DFT results

formula  system  functional  remark  initial-state ΔBE(O 1s) vs. the O mean in the defect-free film [eV]  defect-induced initial-state shift in the O 1s binding energy of the same atom [eV]
amorphous InGaZnO4 of low density (5.53 g/cm³)  O atom (bonded to 1 In, 1 Ga and 1 Zn; 2.67 Å from the defect) at an O vacancy holding one H (charge +1; as H on metal; the missing O was bonded to 1 In, 2 Ga and 1 Zn; nearest metals Ga at 1.7 Å, In at 2.5 Å, Ga at 2.6 Å, Zn at 2.7 Å and Ga at 3.4 Å)  r2SCAN meta-GGA  not checked against measurements; a learned potential made the glass; without the cell's charged background, about 0.2 eV higher per unit of positive charge; with the core hole its sign may differ  -0.24  0.04